First-principles data

At the r2SCAN on HSE06 geometries level, Zr on Hf's site next to a vacancy of O in monoclinic HfO2 [P21/c] (charge +1, spin 1/2, on the O site with 3 Hf at a mean 2.08 Å, about C1 symmetry, nucleus: Hf with 6 O at 2.03 to 2.16 Å, 4.1 Å from the atom with the most spin) shows a net spin on the atom (in its Voronoi cell) of 0.169 electrons.
At the PBEsol on HSE06 geometries level, Si replacing Hf next to La replacing Zr (Si_Hf–La_Zr) in HfZrO4 [Pc, monoclinic] (polar orthorhombic phase, Hf and Zr in alternate (001) planes, charge 0, spin 1/2, about C1 symmetry, nucleus: Zr with 7 O at 2.03 to 2.41 Å, 2.05 Å from the atom with the most spin) (remark: a lower, rearranged state exists) shows a net spin on the atom (in its Voronoi cell) of -0.005 electrons.
At the HSE06 level, vanadium replacing Si in sinoite (Si2N2O) (charge 0, spin 1/2, about C1 symmetry, nucleus: Si with 1 O at 1.62 Å and 3 N at 1.71 to 1.73 Å, 2.97 Å from the atom with the most spin) shows a net spin on the atom (in its Voronoi cell) of 0.003 electrons, a net s spin on the atom (in its PAW sphere) of 0.002 electrons and a net p spin on the atom (in its PAW sphere) of 0.002 electrons.
At the HSE06 level, Cu at an interstitial site (Cu_i) in Si (charge 0, spin 1/2, about Td symmetry, nucleus: Cu with 10 Si at 2.42 to 2.76 Å, part of the defect and with the most spin) (remark: probably depends on the cell's size) shows a net spin on the atom (in its Voronoi cell) of 0.105 electrons, a net s spin on the atom (in its PAW sphere) of 0.054 electrons, a net p spin on the atom (in its PAW sphere) of 0.002 electrons and a net d spin on the atom (in its PAW sphere) of -0.009 electrons.
According to r2SCAN on HSE06 geometries, interstitial C next to Sc replacing Si (C_i–Sc_Si) in 4H-SiC (4H polytype, charge -2, spin 1/2, on the quasi-cubic site of Si, about Cs symmetry, nucleus: Si with 4 C at 1.86 to 1.89 Å, 4.41 Å from the atom with the most spin, mean of 2 alike) has a net spin on the atom (in its Voronoi cell) of 0.010 electrons.
At the r2SCAN on HSE06 geometries level, Ge on Zr's site next to Nb on Zr's site in monoclinic ZrO2 [P21/c] (charge 0, spin 1/2, about C1 symmetry, nucleus: Zr with 7 O at 2.05 to 2.28 Å, 3.65 Å from the atom with the most spin) (remark: this charge is never the stable one) shows a net spin on the atom (in its Voronoi cell) of 0.013 electrons.
According to DD-PBE0 on HSE06 geometries, Co at an interstitial site (Co_i) in Ge (at the measured lattice, charge +1, spin 1, about Td symmetry, nucleus: Ge with 4 Ge at 2.45 to 2.49 Å and 1 Co at 2.85 Å, 2.85 Å from the atom with the most spin, mean of 6 alike) has a net spin on the atom (in its Voronoi cell) of -0.003 electrons.
According to PBEsol on HSE06 geometries, Ga on As's site next to Zn on Ga's site in zinc-blende GaAs [F-43m] (charge 0, spin 1/2, about Cs symmetry, nucleus: Ga with 1 Ga at 2.40 Å and 3 As at 2.44 to 2.49 Å, 2.4 Å from the atom with the most spin) (remark: probably depends on the cell's size) has a net spin on the atom (in its Voronoi cell) of 0.003 electrons.